Computed values

the aqueous cleavage of the Si-C bond of SiF3-C6H5 (a cluster model of a low-k film, as made or after a plasma) by OH⁻, 3 further explicit waters, etchant at 1 mol/L, associative path by r2SCAN-D4/SMD//B3LYP-D4 (remark: this method missed its lab check) → free energy of activation ΔG_act (25 °C, max. rise from reactants or any prior minimum) 113.4 kJ/mol, per-bond log10 TST rate (rate in s⁻¹) for 1 M etchant at T = 25 °C -7.1
reaction of H3PO4 with Ge(OH)3–OGe(OH)3 (model compound for GeO2) that cleaves the Ge–O linkage in aqueous solution, 1 extra explicit water, etchant concentration 1 mol dm⁻³, secondary associative pathway (the lowest path found is another) by ωB97M-V/C-PCM//B3LYP-D4 (remark: this method missed its lab check) → free energy of activation ΔG_act (25 °C, max. rise from reactants or any prior minimum) 40.5 kJ/mol
the aqueous cleavage of the B-N bond of B(NH2)2-NHB(NH2)2 (a cluster model of boron nitride) by H3PO4, 3 further explicit waters, etchant at 1 mol/L, associative path by PBE0-D3(BJ)/SMD//B3LYP-D4 (remark: this method missed its lab check; probably overstates the barrier, as another protonated group would leave first) → free energy of activation ΔG_act (25 °C, max. rise from reactants or any prior minimum) 51.1 kJ/mol, per-bond log10 TST rate (rate in s⁻¹) for 1 M etchant at T = 25 °C 3.8
the aqueous cleavage of the Si-Ge bond of SiH(GeH3)(OH)-GeH3 (a cluster model of SiGe) by NH2O⁻, 3 further explicit waters, etchant at 1 mol/L, an alternative to the lowest path found, associative path by PBE0-D3(BJ)/SMD//B3LYP-D4 (remark: this method missed its lab check; ωB97M-V's barriers for Ge and SiGe are far above those from measured etch rates) → free energy of activation ΔG_act (25 °C, max. rise from reactants or any prior minimum) 51.9 kJ/mol
aqueous oxidation of the Si-Si bond of SiH3-SiH3 (a cluster model of silicon) by H2O2 with HCl, microsolvated with 3 more H2O, 1 mol/L etchant, pre-formed etchant complex, alternative route, oxidation in a single step by ωB97M-V/C-PCM//B3LYP-D4 (remark: this method missed its lab check) → free energy of activation ΔG_act (25 °C, max. rise from reactants or any prior minimum) 140.9 kJ/mol
the aqueous cleavage of the Si-O bond of Si(OH)3-OPO(OH)2 (a cluster model of phosphosilicate glass) by HF with HCl, 3 further explicit waters, etchant at 1 mol/L, its parts already together, associative path by PBE0-D3(BJ)/SMD//B3LYP-D4 (remark: this method missed its lab check) → free energy of activation ΔG_act (25 °C, max. rise from reactants or any prior minimum) 46.9 kJ/mol, log10(k_Eyring/s⁻¹) per bond at 25 °C with 1 mol/L pre-associated etchant 4.6
Si(OH)2F–OSiH3 + H2O (aqueous Si–O cleavage, SiO2 cluster model), in neat water with 6 additional explicit waters, associative route by ωB97M-V/SMD//B3LYP-D4 (remark: this method missed its lab check) → free energy of activation ΔG_act (25 °C, max. rise from reactants or any prior minimum) 48.0 kJ/mol, log10(k_Eyring/s⁻¹) per bond at 25 °C in pure water 4.4
the aqueous cleavage of the Si-N bond of Si(NH2)2-NH in the ring Si(NH2)2NH(SiH2NH)3 (a cluster model of silicon nitride) by water (helped by H3PO4), 3 further explicit waters, etchant at 1 mol/L, an alternative to the lowest path found, associative path by PBE0-D3(BJ)/SMD//B3LYP-D4 (remark: this method missed its lab check; ωB97M-V's Si-N barriers are far below those from measured etch rates) → free energy of activation ΔG_act (25 °C, max. rise from reactants or any prior minimum) 62.1 kJ/mol
aqueous-phase oxidation of Ge(SiH3)2(OH)-SiH3 (a model cluster for SiGe) with H2O2 at the Ge-Si bond, 3 further explicit waters, etchant at 1 mol/L, a second alternative to the lowest path found, multistep oxidation by ωB97M-V/SMD//B3LYP-D4 (remark: this method missed its lab check; ωB97M-V's barriers for Ge and SiGe are far above those from measured etch rates) → free energy of activation ΔG_act (25 °C, max. rise from reactants or any prior minimum) 93.2 kJ/mol
H3PO4-promoted hydrolytic cleavage of the Si–N bond of Si(OSiH3)(NH2)2-NHSiH3 (a cluster representing silicon oxynitride) in water, plus 3 explicit H2O, etchant conc. 1 M, proceeding associatively by ωB97M-V/C-PCM//B3LYP-D4 (remark: this method missed its lab check; probably overstates the barrier, as another protonated group would leave first; another of the molecules may react from a side branch more easily; ωB97M-V's Si-N barriers are far below those from measured etch rates) → free energy of activation ΔG_act (25 °C, max. rise from reactants or any prior minimum) 67.9 kJ/mol, per-bond log10 TST rate (rate in s⁻¹) for 1 M etchant at T = 25 °C 0.9
Si–N bond cleavage by aqueous H2PO4⁻ in the silicon nitride cluster model Si(NH2)(OH)2-N(SiH3)2, plus 3 explicit H2O, etchant conc. 1 M, proceeding associatively by ωB97M-V/SMD//B3LYP-D4 (remark: this method missed its lab check; probably overstates the barrier, as another protonated group would leave first; ωB97M-V's Si-N barriers are far below those from measured etch rates) → free energy of activation ΔG_act (25 °C, max. rise from reactants or any prior minimum) 39.7 kJ/mol, per-bond log10 TST rate (rate in s⁻¹) for 1 M etchant at T = 25 °C 5.8
Si–Si bond scission in SiH3-SiH3 (Si cluster model) by aqueous HF2⁻, 1 additional explicit water molecule(s), etchant 1 mol/L, associative pathway by DLPNO-CCSD(T)/CBS//B3LYP-D4 plus ωB97M-V/SMD solvation (remark: this method missed its lab check; with so few waters the barrier may be far off) → free energy of activation ΔG_act (25 °C, max. rise from reactants or any prior minimum) 106.2 kJ/mol, per-bond log10 TST rate (rate in s⁻¹) for 1 M etchant at T = 25 °C -5.8